First-principles data

DD-RSH-CAM predicts that a Ga_Ce center in fluorite ceric oxide has a nearest-neighbor Ga-O distance (charge state +3) of 1.90 Å, a displacement of Ga from the lattice site in charge state +3 of 0.93 Å, a nearest-neighbor Ga-O distance (charge state +2) of 1.91 Å, a displacement of Ga from the lattice site in charge state +2 of 0.88 Å, a nearest-neighbor Ga-O distance (charge state +1) of 1.94 Å and a displacement of Ga from the lattice site in charge state +1 of 0.71 Å.